Simulation summary

| Formula | Method | Remark | Result |
|---|---|---|---|
| HfSiO₄(100) with a Zn(0001) overlayer | r2SCAN+rVV10 with HSE06 band edges | - | electron injection barrier 1.94 eV |
| YSn₃/GaN(000-1) stack | r2SCAN with HSE06 band edges | this method failed its lab check | electron injection barrier -0.02 eV; hole injection barrier 3.18 eV |
| MoNi₄/SiGe(001) stack | r2SCAN with HSE06 band edges | this method failed its lab check | electron injection barrier 0.67 eV; hole injection barrier 0.37 eV |
| PdGe(111)/Si(111) contact | r2SCAN+rVV10 with HSE06 band edges | this method failed a lab check: a barrier's change between two metals on one substrate | electron injection barrier 0.64 eV; hole injection barrier 0.48 eV |
| Li₂CO₃(001) with a Pt₃Sn(111) overlayer | r2SCAN+rVV10 with HSE06 band edges | - | electron injection barrier 4.42 eV |
| LuSi/AlGaN₂(000-1) stack | r2SCAN with HSE06 band edges | this method failed its lab check | electron injection barrier 1.68 eV; hole injection barrier 2.51 eV |
| monolayer ZrS2 on NbSe2 | r2SCAN+rVV10 with HSE06 band edges | this method failed a lab check: a barrier's change between two contacts, against spectra | electron injection barrier 0.68 eV; hole injection barrier 1.306 eV |
| TiNi₂Ga/N-terminated diamond(001) stack | r2SCAN with HSE06 band edges | this method failed its lab check | electron injection barrier 3.77 eV; hole injection barrier 1.52 eV |